According to DFT (PBEsol), orthorhombic ScVNi3N5 (Amm2, no. 38) has a mean distance from Ni to its 3 nearest neighbours of 1.772 Å.